Calculated properties

Q: What does DFT-PBEsol give for cubic FePd$_{2}$Rh (space group Fm$\bar{3}$m)?
A: The density is 10.99 g/cm³, the mean distance to the nearest neighbour is 2.632 Å, the lattice constant a is 6.079 Å and the mean distance from the Rh site to its 8 nearest neighbours is 2.632 Å.

Task: estimate the DFT-PBEsol result for trigonal ClCo$_{2}$P (space group P3m1).
Answer: density 5.450 g/cm³, mean distance to the nearest neighbour 2.178 Å, lattice constant a 3.006 Å, lattice constant c 7.173 Å and mean distance from the Co site to its 4 nearest neighbours 2.215 Å

Task: estimate the DFT-PBE result for trigonal C$_{5}$Si$_{5}$SnZr (space group P3).
Answer: density 4.445 g/cm³, mean distance to the nearest neighbour 2.008 Å, lattice constant a 5.825 Å, lattice constant c 5.217 Å and mean distance from the Zr site to its 4 nearest neighbours 2.551 Å

Task: estimate the DFT-PBE result for orthorhombic HfO$_{3}$Sr (space group Pnma).
Answer: density 7.520 g/cm³, mean distance to the nearest neighbour 2.182 Å, lattice constant a 5.829 Å, lattice constant b 8.207 Å, lattice constant c 5.799 Å and shortest distance from Hf to another atom 2.091 Å
In the lab, HfO3Sr (Pnma) shows a density of 7.6 g/cm³ (orthorhombic perovskite) and a = 4.069 Å (perovskite, pseudocubic one-formula cell, on the paper's own axes).